We ran r²SCAN+rVV10 on FeCsSe₂ (space group #15) and found that its atomic volume is 31.8 Å³ per atom.
When CoF3 (space group I41/a) is calculated with r²SCAN+U, the magnetic moment is 0.00 μB per atom.
We ran r²SCAN+rVV10 on Mo₂TiTe₄ (space group #12) and found that its magnetic moment is 0.00 μB per atom.
When RhFe₃O₆ (space group #206) is calculated with r²SCAN+U, the E(lowest collinear) − E(noncollinear) is 10.0 meV per magnetic atom, the energy gain of noncollinear order at fixed geometry is 12.2 meV per magnetic atom, the energy gain of noncoplanar order over the lowest coplanar or collinear state is 3.1 meV per magnetic atom, the energy gain of the lowest magnetic state found (collinear or noncollinear) over the trial's own order is 10.7 meV per magnetic atom, the angle between the closest noncollinear magnetic moments is 120 deg and the net magnetisation per magnetic atom with non-collinear spins allowed is 0.00 Bohr magnetons.
We ran r²SCAN+U on MnYSr₂O₅ (space group #12) and found that its magnetic moment is 0.00 μB per atom.
We ran PBEsol+DMFT at 600 K with a fixed double counting on In₂Pd₅Ni (space group #107) and found that its magnetic-ion character at the poorer band edge in DMFT, set to 0 if gapless or if a wide band determines the gap is 0.00 %.
We ran r²SCAN+rVV10 on ordered CuSe₀.₂S₀.₈ (space group #12) and found that its ΔEf is -0.27 eV atom⁻¹.
We ran DFT (r2SCAN) on Hf4Mn2In5 (space group P2/m) and found that its density ρ is 10.24 g/cm3, its formation energy ΔEcp relative to the most competing phases is 30 meV atom⁻¹, its energy of cohesion is 4.20 eV atom⁻¹ and its density of states at the Fermi level is 0.48 per eV per atom.